First-principles data

Cs2SnTe4 [C2], (31-1) surface by r²SCAN+rVV10 (remark: perhaps lowered by a distortion) → surface energy per unit area 0.20 J m-2
Sn2Ge3SiO12(221) surface [Cmm2, #35] by r2SCAN → surface energy per unit area 1.07 J m-2
FeAlN2(210) surface [Pna21, #33] by r2SCAN → surface energy per unit area 2.06 J m-2
Ta3Tc [P4/nmm], (103) surface by r2SCAN → surface energy per unit area 3.03 J m-2
MgPt5Si(111) surface [P4/mmm, #123] by r2SCAN → surface energy per unit area 1.83 J m-2
KGa4AlSnP6(0001) surface [P3m1, #156] by r2SCAN (remark: may be polar) → surface energy per unit area 0.61 J m-2
BaV2O6(011) surface [Pbam, #55] by r²SCAN+rVV10 → surface energy per unit area 0.63 J m-2
Ta3Ge(110) surface [I-4, #82] by r2SCAN → surface energy per unit area 2.20 J m-2
LiYH4(213) surface [I41/a, #88] by r2SCAN → surface energy per unit area 0.70 J m-2
NaGa4N4H(10-10) surface [P3m1, #156] by r2SCAN (remark: may be polar) → surface energy per unit area 1.57 J m-2
Bi4WO8Te [Ima2], (100) surface by r2SCAN → surface energy per unit area 0.43 J m-2
RuGa2Al(110) surface [P42/mnm, #136] by r2SCAN → surface energy per unit area 1.50 J m-2
ordered Cd0.5Zn0.5As2(110) surface [P21/c, #14] by r²SCAN+rVV10 → surface energy per unit area 0.52 J m-2
NaCdSb [Pnma], (010) surface by r2SCAN → surface energy per unit area 0.43 J m-2
Bi2O3 [Pbca], (110) surface by r²SCAN+rVV10 → surface energy per unit area 0.49 J m-2
Lu5Zr2TiN8(0001) surface [P-3m1, #164] by r2SCAN → surface energy per unit area 1.69 J m-2
Mn4BeB3(001) surface [Imm2, #44] by r2SCAN → surface energy per unit area 2.15 J m-2
BiAl2S4(210) surface [P4/nnc, #126] by r²SCAN+rVV10 → surface energy per unit area 0.48 J m-2
ordered W0.5Mo0.5TeS(013) surface [Pmn21, #31] by r²SCAN+rVV10 → surface energy per unit area 0.71 J m-2
BeZn2SnP2Te2 [P-4m2], (113) surface by r²SCAN+rVV10 → surface energy per unit area 0.76 J m-2
Cs3Au7 [Cmmm], (110) surface by r²SCAN+rVV10 → surface energy per unit area 0.48 J m-2
ReMn2B(130) surface [Cmcm, #63] by r2SCAN → surface energy per unit area 2.88 J m-2
Gd6Si3B(010) surface [Amm2, #38] by r2SCAN → surface energy per unit area 1.18 J m-2
Si13C14P(0001) surface [R3, #146] by r2SCAN → surface energy per unit area 3.57 J m-2
Sc2MoC3(01-11) surface [P-3m1, #164], alt. termination by r2SCAN → surface energy per unit area 1.93 J m-2
Ba2Sc2O5 [P4/mmm], (102) surface by r2SCAN → surface energy per unit area 0.64 J m-2
MgIn2SnN4(110) surface [Pmn21, #31] by r²SCAN+rVV10 → surface energy per unit area 1.66 J m-2
Mg3InSb5Se6S6(10-1) surface [Cm, #8] by r2SCAN → surface energy per unit area 0.16 J m-2
LaTiO2N(103) surface [Ima2, #46] by r2SCAN → surface energy per unit area 1.45 J m-2
TaIrSi(111) surface [F-43m, #216] by r²SCAN+rVV10 (remark: may be polar) → surface energy per unit area 2.64 J m-2
Cs4Ba3Bi(CO3)4SeF3(010) surface [Pmm2, #25] by r²SCAN+rVV10 → surface energy per unit area 0.30 J m-2
RbAuH3 [I4/mmm], (211) surface by r²SCAN+rVV10 → surface energy per unit area 0.36 J m-2